According to PBE0-D3(BJ)/SMD//B3LYP-D4, the aqueous cleavage of the Al-O bond of Al(OH)2(H2O)-OAl(OH)2(H2O) (a cluster model of Al2O3) by HO2⁻ (keeping its O-O bond) (3 further explicit waters, etchant at 1 mol/L, a path on which the metal first binds the new group) (remark: this method missed its lab check; includes the metal's uptake of water; the metal may hold too few waters; forms with a further bridge, which can be much lower, were left out) has a Gibbs energy of the fourth transition state relative to the separated reactants (Al-O breaks, 25 °C) of -18.3 kJ/mol and a Gibbs energy of the product complex relative to the separated reactants (25 °C) of -43.6 kJ/mol.